Computed values

With r2SCAN+rVV10, we obtain for an isolated Cu adatom at an Ge-alloyed A-type step edge on Cu(111) (Ge in alternate edge sites) (remark: the added element's arrangement is assumed) a distance to the nearest Cu atom (at the step's foot) of 2.36 Å, a Bader charge (at the step's foot) of 0.04 e and a magnitude of its Hirshfeld spin moment (at the step's foot) of 0.00 μB.

With RPBE, we obtain for an interstitial C atom at the asymmetric 53° (12 -10 -2 3)/(-4 -6 10 13) GB in hcp Ru (number 2 of 123 candidate sites, most stable first, ranked by a machine-learned force field, solute areal density 0.77 nm⁻²) (remark: not checked against measurements) a segregation energy from its most stable site in bulk Ru (negative if bound) of -1.26 eV.

With optB88-vdW//rev-vdW-DF2, we obtain for atomic F adsorbed on Si-terminated tetragonal WSi2(112) (remark: the same calculation in rev-vdW-DF2 missed its lab check on binding energies) a harmonic free energy of adsorption at 10 Pa (200 °C) of -4.61 eV, a harmonic free energy of adsorption at 10 Pa (300 °C) of -4.41 eV and a harmonic free energy of adsorption at 10 Pa (400 °C) of -4.20 eV.

Calculations on vacancy-mediated Al diffusion in HfN (space group No. 225) (substituting for N, as a complex with a vacant N site) with PBEsol on r2SCAN geometries (remark: not checked against measurements) yield a solute-vacancy binding energy (positive if they attract) of 0.30 eV.